Computed values

Calculations on ordered Mg0.8Zn0.2Te (space group R3m) with DD-RSH-CAM+SOC yield a calculated bandgap energy of 2.82 eV. Calculations on Ti3Ru4Cu (space group Pmmm) with WC yield a DOS near EF (about ±0.2 eV) of 0.681 states/eV per atom.